Simulation summary

DFT-LDA predicts that RbKTiCl₆ [I4̄] (remark: doubtful: it includes the strain energy of another functional's geometry) has a formation enthalpy of -1.99 eV/atom.
BEEF-vdW gives Ti2Al3Pt3 [R-3m] (remark: doubtful: the average over energy may be far from the value at the Fermi level itself, and can even change the other way) a mean density of states in a window of roughly ±0.4 eV centred on EF of 0.668 states/eV per atom.
r2SCAN meta-GGA gives Ni₆Pd₂Sn₃Sb [Pmm2] (remark: doubtful: it includes the strain energy of another functional's geometry) a formation enthalpy of -0.12 eV/atom.
r2SCAN meta-GGA gives Li₆Cu₂In [Immm] a formation enthalpy of -0.08 eV/atom.
GGA-PBEsol predicts that Tm₃PbSi [Pm3̄m] has a volume of 30.4 Å³ per atom.
r2SCAN meta-GGA predicts that Pd₄Ag [R3̄m] (-1% uniaxial strain along [11-20]) (remark: doubtful: the average over energy may be far from the value at the Fermi level itself, and can even change the other way) has a mean density of states in a window of roughly ±0.2 eV centred on EF of 1.526 states/eV per atom.
r2SCAN meta-GGA predicts that LaAlP₂O₆ [R3̄m] has a formation enthalpy of -2.82 eV/atom.
rev-vdW-DF2 predicts that HfPtSSe₃ [Cm] has a volume of 22.4 Å³ per atom.
GGA-PBEsol gives GaAlO₃ [R3m] a formation enthalpy of -2.51 eV/atom.
r2SCAN meta-GGA predicts that Ti₈GaC₄ [I4/m] has a unit-cell edge length a of 10.56 angstrom, a c-axis lattice parameter of 3.115 angstrom, a density of 4.790 g cm⁻³ and a mean nearest-neighbour (NN) spacing of 2.159 angstrom.
HISS gives ScCsSe₂ [R3̄m] a volume of 29.0 Å³ per atom.
vdW-DF-cx predicts that CuZnO₂ [P3m1] (+2% uniaxial strain along [1-100]) has a mean density of states in a window of roughly ±0.2 eV centred on EF of 0.737 states/eV per atom, a Fermi-surface average of vF of 2.026 10⁵ m/s, an energy relative to the unstrained structure of 1.378 meV per atom and a uniaxial normal stress (compression negative) of 1.616 GPa.
PBE0 gives Mn₃FeGe₂F₁₂ [C2] (on the lattice of Mn3FeSn2F12) a calculated Eg of 4.73 eV.
GGA-PBEsol predicts that monoclinic AgCNS (remark: doubtful: it relaxed to a cell whose proportions differ from the given one's by over 8%) has a CBM effective mass of 0.56 m0.
HSE06 hybrid DFT predicts that Ti₂RuNiBi₂ [I4̄2d] (on the lattice of Zr2RuNiBi2) has a mean nearest-neighbour (NN) spacing of 2.665 angstrom and a ⟨dNN⟩ (Ti site, 4-fold coordination) of 2.728 angstrom.
SCAN+rVV10 predicts that Ti₂Rh₄NiPd [Cmmm] has a mean density of states in a window of roughly ±0.2 eV centred on EF of 0.778 states/eV per atom.